At the DFT (PBEsol) level, the (111) surface of Zr (space group Fm-3m) (10.3 Å film) shows a work function Φ of 4.4 eV. In experiments on Zr (P63/mmc), the work function is 4 eV (approximate mid-value of reported values).
At the SevenNet-0 (machine-learned potential) level, the (11-20) surface of CdHgS2 (space group P3m1) (6.3 Å film) shows a surface energy of 0.2 J/m².
According to PET-OMat-S+D3(BJ) (machine-learned potential), Al3InP2AsSb (space group Pm) has an aggregate compressional wave velocity VP of 5.374 km/s, a polycrystalline transverse sound velocity of 2.965 km/s and an elastic-constant Debye temperature TD of 340.1 K.
At the B3PW91 level, CuAlSSe (space group Cc) shows a calculated Eg of 2.6 eV.
According to DFT-LDA, β-ZrSi(110) surface (14.0 Å film) (remark: doubtful: it includes the strain energy of another functional's geometry) has a surface energy of 2.7 J/m².
At the r2SCAN meta-GGA level, an atomically thin sheet of SnSi3S4Se4 (remark: doubtful: the cell and its end members may not have kept one structure) shows an enthalpy of mixing from the two-dimensional end members SiSSe and SnSSe of the same structure type of 45.63 meV per atom.
According to optB88-vdW, HfZrTiN3(11-20) surface (space group P3m1) (7.8 Å film) has a work function Φ of 3.4 eV.
According to DFT (PBE), Se substituting for P in B4P3N (space group P-43m) (1 in 12) has a unit cell dimension a of 4.360 Å, an average bond length at the dopant site (4 nearest neighbors) of 2.070 Å and a relative change in volume per atom of 1.519 %.
At the r2SCAN meta-GGA level, CoPdNi (space group P3m1) (remark: doubtful: it includes the strain energy of another functional's geometry) shows a formation energy from the elements of 0.1 eV atom⁻¹.
According to DFT (PBEsol), the (010) surface of HfTiO4 (space group Pc) (5.3 Å film) (remark: doubtful: the cells may differ in a second way, such as a distortion that only some of them made, so their differences needn't come from the stated change) has a calculated Eg of 3.8 eV. In experiments on HfTiO4 (orthorhombic, Pbcn), the optical gap is 3.42 eV (nanostructure, nanocrystalline sputtered film, allowed indirect transition, optical transmission).
According to SevenNet-l3i5 (machine-learned potential), Hf2TiC3 (space group Immm) has a shear modulus (VRH average) of 178.4 GPa, an aggregate Young's modulus Y (VRH) of 429.0 GPa, a Poisson's ratio (Voigt–Reuss–Hill average) of 0.202, an aggregate compressional wave velocity VP of 6.807 km/s, a polycrystalline transverse sound velocity of 4.159 km/s and an elastic-constant Debye temperature TD of 600.1 K.
According to DFT (PBEsol), a neutral As vacancy (site 2 of 3) in In4Al4As3Sb5 (space group Cm) (48-atom cell) has a calculated energy separation between the highest filled and lowest empty states of 0.000 eV.
According to PET-OMat-S (machine-learned potential), alpha-CsCl has a formation energy from the elements of -2.1 eV atom⁻¹. Experiment gives CsCl (Pm-3m) a formation enthalpy of -103.5 kcal/mol (298.15 K).
According to DFT (PBEsol), a (001) film of NiSi (about 11 Å thick) has a unit cell dimension a of 3.352 Å, a b-axis length of 5.117 Å, a mean distance to the closest neighbouring atom of 2.260 Å and a z_max − z_min of the atomic positions of 9.567 Å.
At the DFT-LDA level, an atomically thin sheet of BiSbTe3 (space group P2_1/m) (2 layers) shows an EA of 4.6 eV.
According to r2SCAN meta-GGA, InGaAs2(11-20) surface (space group P3m1) (10.3 Å film) has an EA of 4.0 eV.